Calculated properties

r²SCAN+rVV10 run on triclinic C₁₄H₃₂Gd₂O₂₈ in #2 finished: distance to the convex hull = 91 meV atom⁻¹, cohesive energy of the solid = 4.68 eV/atom, density = 2.46 g/cm3